DFT results

Neutral Au on the Zn site (11-fold site) in hexagonal Au2Zn3Sn2 (P6_3/mmc, hexagonal) (42-atom cell) was studied in DFT-HSE06, where its density of electronic states g(E) within roughly 0.4 eV on either side of the Fermi level equals 0.286 states/eV per atom.

Within DFT-HSE06, a neutral Sc interstitial in ScHfSb (P4/nmm) (24-atom cell) is found to have a density of electronic states g(E) within roughly 0.4 eV on either side of the Fermi level of 0.636 states/eV per atom.